Q: What does DFT-r2SCAN give for orthorhombic NiGdO<sub>3</sub>?
A: The enthalpy of formation is -2.5 eV per atom.

Q: What does DFT-r2SCAN give for Co<sub>4</sub>LiO<sub>8</sub> in R-3m?
A: The enthalpy of formation is -1.3 eV per atom.